DFT results

Q: What does rev-vdW-DF2 give for *CoHCl → *CoCl + *H over Co(0001)?
A: The cobalt-hydrogen distance in the activated complex (bond being broken) is 2.31 Å, the magnitude of the imaginary frequency at the transition state in the rigid-slab approximation is 496 cm⁻¹, the net atomic Bader charges summed over the adsorbate in the transition state is -0.45 e and the ZPE correction to the forward barrier is -0.05 eV.